Calculated properties

We ran r2SCAN+rVV10 on a shorted ferroelectric capacitor with P4mm PbZr0.5Ti0.5O3(001) meeting the terminal Co plane of CoAl(001) at both interfaces (17 cation planes thick, ending in PbO, ordered alloy, CsCl-type CoAl strained to fit the film, abrupt single-domain model, planes counted from the interface that the polarization points away from) (remark: not checked against measurements) and found that its out-of-plane polar cation–anion displacement in cation layer 13 is 0.45 angstrom, its out-of-plane polar cation–anion displacement in cation layer 14 is 0.34 angstrom, its out-of-plane polar cation–anion displacement in cation layer 15 is 0.42 angstrom, its out-of-plane polar cation–anion displacement in cation layer 16 is 0.39 angstrom and its out-of-plane polar cation–anion displacement in cation layer 17 is 0.07 angstrom.